Simulation summary

ordered Cd0.875Zn0.125Te in No. 216
functional: r2SCANh
density ρ: 5.69 g/cc
ΔE vs. competing phases: 7 meV atom⁻¹

tin sesquiselenide in No. 164
functional: r2SCAN+rVV10
density ρ: 6.03 g/cc
ΔE vs. competing phases: 24 meV atom⁻¹
cohesive energy: 3.44 eV atom⁻¹
DOS at EF: 0.32 per eV per atom

grattarolaite (Fe3O3(PO4)) in R3m
functional: r²SCAN
density ρ: 4.07 g/cc
ΔE vs. competing phases: 5 meV atom⁻¹
cohesive energy: 5.30 eV atom⁻¹
experiment: density 4.06 g/cm³ (single crystal, 298 K, X-ray diffraction)

BiInO4 in No. 65
functional: r2SCAN+rVV10
density ρ: 8.09 g/cc
ΔE vs. competing phases: 24 meV atom⁻¹
cohesive energy: 4.10 eV atom⁻¹